First-principles data

## In2CuAgTe2Se2 (C2)
r2SCAN+rVV10 results
vibrational contribution to the free energy at 50 K: 20 meV per atom
vibrational contribution to the free energy at 100 K: 13 meV per atom
vibrational contribution to the free energy at 200 K: -15 meV per atom
vibrational contribution to the free energy at 298 K: -55 meV per atom
vibrational contribution to the free energy at 600 K: -222 meV per atom
vibrational contribution to the free energy at 1000 K: -503 meV per atom

## Ti2NiO5 (C2/c)
r2SCAN+U results
vibrational contribution to the free energy at 50 K: 71 meV per atom
vibrational contribution to the free energy at 100 K: 71 meV per atom
vibrational contribution to the free energy at 200 K: 64 meV per atom
vibrational contribution to the free energy at 298 K: 51 meV per atom
vibrational contribution to the free energy at 600 K: -26 meV per atom
vibrational contribution to the free energy at 1000 K: -182 meV per atom

## GaAgSe2 (P-4m2)
r2SCAN+rVV10 results
vibrational contribution to the free energy at 50 K: 24 meV per atom
vibrational contribution to the free energy at 100 K: 17 meV per atom
vibrational contribution to the free energy at 200 K: -9 meV per atom
vibrational contribution to the free energy at 298 K: -47 meV per atom
vibrational contribution to the free energy at 600 K: -205 meV per atom
vibrational contribution to the free energy at 1000 K: -475 meV per atom

## Ni2SiO4 (Pnma)
r2SCAN+U results
vibrational contribution to the free energy at 50 K: 81 meV per atom
vibrational contribution to the free energy at 100 K: 80 meV per atom
vibrational contribution to the free energy at 200 K: 74 meV per atom
vibrational contribution to the free energy at 298 K: 61 meV per atom
vibrational contribution to the free energy at 600 K: -11 meV per atom
vibrational contribution to the free energy at 1000 K: -160 meV per atom

## MoVO5 (P4/n)
r2SCAN+U+rVV10 results
vibrational contribution to the free energy at 50 K: 76 meV per atom
vibrational contribution to the free energy at 100 K: 75 meV per atom
vibrational contribution to the free energy at 200 K: 66 meV per atom
vibrational contribution to the free energy at 298 K: 50 meV per atom
vibrational contribution to the free energy at 600 K: -34 meV per atom
vibrational contribution to the free energy at 1000 K: -198 meV per atom

## TaRb3S4 (Pnma)
r2SCAN+rVV10 results
vibrational contribution to the free energy at 50 K: 27 meV per atom
vibrational contribution to the free energy at 100 K: 20 meV per atom
vibrational contribution to the free energy at 200 K: -6 meV per atom
vibrational contribution to the free energy at 298 K: -44 meV per atom
vibrational contribution to the free energy at 600 K: -201 meV per atom
vibrational contribution to the free energy at 1000 K: -468 meV per atom

## PdK2BrCl3 (Amm2)
r2SCAN+rVV10 results
vibrational contribution to the free energy at 50 K: 26 meV per atom
vibrational contribution to the free energy at 100 K: 20 meV per atom
vibrational contribution to the free energy at 200 K: -4 meV per atom
vibrational contribution to the free energy at 298 K: -40 meV per atom
vibrational contribution to the free energy at 600 K: -192 meV per atom
vibrational contribution to the free energy at 1000 K: -453 meV per atom

## BiAsSe (Pnma)
r2SCAN+rVV10 results
vibrational contribution to the free energy at 50 K: 20 meV per atom
vibrational contribution to the free energy at 100 K: 13 meV per atom
vibrational contribution to the free energy at 200 K: -15 meV per atom
vibrational contribution to the free energy at 298 K: -55 meV per atom
vibrational contribution to the free energy at 600 K: -220 meV per atom
vibrational contribution to the free energy at 1000 K: -500 meV per atom